Computed values

| compound | system | method | remark | mean energy of the second-lowest majority-spin Hf d level in the conduction band (above the valence band edge) [eV] | bottom of the second-lowest majority-spin Hf d level in the conduction band (above the valence band edge) [eV] | top of the second-lowest majority-spin Hf d level in the conduction band (above the valence band edge) [eV] | filling of the second-lowest majority-spin Hf d level in the conduction band [%] | share on Hf of the second-lowest majority-spin Hf d level in the conduction band [%] |
|---|---|---|---|---|---|---|---|---|
| Hf-doped GaAs (F-43m, 6.9×10²⁰ cm⁻³, 3.12% of Ga sites substituted) | periodic array of neutral dopants, at the undoped r2SCAN lattice, no spin-orbit coupling | LAK on r2SCAN geometries | not checked against measurements | 2.35 | 2.03 | 2.50 | 0.0 | 30 |